Task: estimate the r2SCAN+rVV10 result for a freestanding (100)-oriented tetragonal Hf0.5Zr0.5O2 (P42/nmc) thin film with a thickness of 12 cation layers (indexed on a 3.6 × 3.6 × 5.2 Å cell, Hf and Zr in alternate planes, bare) (remark: this method missed its lab check).
Answer: change from the bulk in the spacing between cation layers 1 and 2 (counted from the surface, mean of both faces) -33.5 %, change from the bulk in the spacing between cation layers 2 and 3 (counted from the surface, mean of both faces) 34.5 %, change from the bulk in the spacing between cation layers 3 and 4 (counted from the surface, mean of both faces) -20.7 %, change from the bulk in the spacing between cation layers 4 and 5 (counted from the surface, mean of both faces) 19.4 %, change from the bulk in the spacing between cation layers 5 and 6 (counted from the surface, mean of both faces) -13.4 % and change from the bulk in the spacing between cation layers 6 and 7 (counted from the surface, mean of both faces) 14.1 %